First-principles data

[transition-state theory on optB88-vdW//r²SCAN+rVV10 (no better than guessing on published processes)] Ru(0001) (bare) versus the hydroxylated monoclinic ZrO₂(-111) surface (4.5 bridging OH groups per nm²), initial uptake of bis(ethylcyclopentadienyl)ruthenium after the inhibitor 3-hexyne (100 Pa; a full layer wherever it stays), p_precursor = 10 Pa (remark: r2SCAN+rVV10 missed its lab check on sticking probabilities; first steps on ideal surfaces, not a film's selectivity; this approach missed its lab check on selectivity; uptake on Ru(0001) is rough; uptake on ZrO2 is rough): log10[uptake rate on Ru(0001) / uptake rate on ZrO₂] at 150 °C = -4.5, log10[uptake rate on Ru(0001) / uptake rate on ZrO₂] at 250 °C = -3.7, log10[uptake rate on Ru(0001) / uptake rate on ZrO₂] at 350 °C = -3.0